DFT results

[r2SCAN on HSE06 geometries] rutile titania [P4₂/mnm, tetragonal], Mn atom occupying a Ti lattice site, charge +1, spin 2, about C1 symmetry, nucleus: Ti with 6 O at 1.91 to 2.07 Å, 2.92 Å from the atom with the most spin, mean of 2 alike (remark: hardly checked against measurements for such a metal; a lower, rearranged state exists; in a test radical the isotropic part was over 25% off the all-electron value): ⁴⁷Ti isotropic hyperfine coupling constant = -1.69 MHz, ⁴⁷Ti anisotropic hyperfine coupling b (A∥ = a + 2b) = -0.22 MHz